m-hafnium(IV) oxide, interstitial Mo atom (Mo_i), charge +1, spin 1/2, about C1 symmetry, nucleus: O with 3 Hf at 2.12 to 2.21 Å and 1 Mo at 2.15 Å, 2.15 Å from the atom with the most spin by DD-PBE0 on HSE06 geometries -> isotropic hyperfine parameter a for ¹⁷O -0.19 MHz, oxygen-17 anisotropic hyperfine constant b, defined by A∥ = a + 2b -3.34 MHz, ¹⁷O quadrupole coupling constant -2.44 MHz, spin density integrated over the atom's Voronoi cell 0.024 electrons
α-quartz silicon(IV) oxide, O interstitial (O_i), charge +1, spin 1/2, about C1 symmetry, nucleus: O with 2 Si at 1.58 to 1.64 Å, 3.59 Å from the atom with the most spin by DD-PBE0 on HSE06 geometries -> isotropic hyperfine parameter a for ¹⁷O -1.02 MHz, oxygen-17 anisotropic hyperfine constant b, defined by A∥ = a + 2b -3.24 MHz, ¹⁷O quadrupole coupling constant -5.43 MHz, spin density integrated over the atom's Voronoi cell 0.014 electrons